Relaxed structures from a DFT study of the aqueous oxidation of the Si-Si bond of SiHF2-SiH3 (a cluster model of silicon) by ClO⁻; 3 further explicit waters, multistep oxidation

They can include metastable forms and fragments. Learned potentials proposed many of the starting structures.

The reactants' complex (1 Cl, 2 F, 10 H, 4 O and 2 Si atoms, charge -1, singlet), relaxed in B3LYP-D4 in a continuum of water:
19
pbc="F F F"
F 2.416 -1.266 -1.759
Si 0.864 -0.775 -1.618
F 0.425 -0.855 -3.211
Si -0.462 -2.419 -0.618
O -0.456 0.978 1.413
Cl -1.253 0.462 2.824
O 1.523 -0.588 0.777
O 0.506 3.434 1.735
O -1.957 0.422 -0.731
H 0.846 0.675 -1.391
H -1.572 -2.807 -1.528
H 0.394 -3.62 -0.408
H -1.019 -2.008 0.688
H 2.341 -0.071 0.835
H 0.792 0.027 1.11
H -0.206 4.039 1.484
H 0.115 2.519 1.625
H -1.425 0.657 0.082
H -1.87 1.194 -1.309

The products' complex (1 Cl, 2 F, 10 H, 4 O and 2 Si atoms, charge -1, singlet), relaxed in B3LYP-D4 in a continuum of water:
19
pbc="F F F"
F 1.254 1.767 1.792
Si -0.227 1.25 1.33
F -0.747 1.147 2.94
Si -0.72 -1.729 1.889
O -0.335 -0.37 1.037
Cl 0.549 -1.534 -3.281
O -1.282 0.78 -2.332
O 0.402 1.52 -0.448
O 2.366 -0.022 -1.278
H -1.303 2.185 0.973
H 0.208 -1.915 3.031
H -0.592 -2.875 0.96
H -2.113 -1.658 2.394
H -0.772 0 -2.676
H -2.095 0.405 -1.961
H -0.292 1.302 -1.148
H 1.204 0.964 -0.711
H 1.847 -0.57 -1.922
H 2.649 -0.646 -0.59

An intermediate (1 Cl, 2 F, 10 H, 4 O and 2 Si atoms, charge -1, singlet), relaxed in B3LYP-D4 in a continuum of water:
19
pbc="F F F"
F 3.465 -0.188 -0.26
Si 1.818 -0.119 0.261
F 1.432 0.884 -0.997
Si 1.668 -2.452 0.002
O -1.836 -0.866 -0.557
Cl -1.222 -1.276 -2.091
O -2.895 1.587 -0.57
O -1.057 2.395 1.284
O 0.018 -0.03 0.845
H 2.179 0.6 1.503
H 2.066 -2.848 -1.377
H 2.648 -3.089 0.929
H 0.337 -3.048 0.292
H -2.531 0.656 -0.642
H -2.773 1.977 -1.448
H -0.51 3.117 0.939
H -1.748 2.237 0.589
H -0.765 -0.428 0.215
H -0.292 0.89 1.083

An intermediate (1 Cl, 2 F, 10 H, 4 O and 2 Si atoms, charge -1, singlet), relaxed in B3LYP-D4 in a continuum of water:
19
pbc="F F F"
F -0.409 0.304 1.808
Si -1.569 0.217 0.633
F -1.519 1.952 0.453
Si -1.054 0.055 -1.679
O -1.479 -1.596 0.592
Cl -1.907 -2.476 2.031
O 2.547 0.388 0.056
O 1.247 -2.06 0.18
O 1.188 2.841 0.274
H -2.93 0.247 1.213
H -0.823 -1.31 -2.217
H -2.204 0.639 -2.43
H 0.141 0.88 -2.003
H 1.633 1.967 0.206
H 3.211 0.339 0.761
H 1.355 -2.554 -0.647
H 2.058 -0.468 0.113
H 0.274 -1.99 0.309
H 0.241 2.624 0.346

An intermediate (1 Cl, 2 F, 10 H, 4 O and 2 Si atoms, charge -1, singlet), relaxed in B3LYP-D4 in a continuum of water:
19
pbc="F F F"
F -0.74 1.702 -2.28
Si -0.423 0.148 -1.579
F -0.102 -1.495 -0.895
Si 1.894 0.535 -1.407
O -1.308 2.888 0.793
Cl 0.346 3.02 1.186
O -1.404 0.541 -0.256
O 0.779 -2.295 1.5
O -1.585 -0.981 2.02
H -1.07 -0.528 -2.734
H 2.393 0.225 -0.036
H 2.65 -0.365 -2.331
H 2.33 1.925 -1.725
H -1.497 -0.366 2.764
H 0.559 -2.074 0.567
H -1.371 1.968 0.352
H 0.738 -3.262 1.549
H -1.445 -0.09 0.506
H -0.742 -1.494 2.007

An intermediate (1 Cl, 2 F, 10 H, 4 O and 2 Si atoms, charge -1, singlet), relaxed in B3LYP-D4 in a continuum of water:
19
pbc="F F F"
F -2.554 -0.359 -1.615
Si -1.802 -0.706 -0.207
F -2.842 -1.743 0.508
Si -1.729 1.257 1.109
O 0.211 1.164 0.65
Cl 1.188 2.464 1.209
O 2.231 -1.54 -1.567
O 0.783 0.844 -2.061
O 1.822 -1 1.104
H -0.652 -1.555 -0.583
H -1.755 2.607 0.48
H -1.358 1.182 2.549
H -3.257 1.138 1.316
H 3.183 -1.472 -1.737
H 2.137 -1.418 -0.59
H 1.309 0.017 -2.005
H 0.576 1.042 -1.121
H 1.311 -1.687 1.558
H 1.196 -0.239 1.003
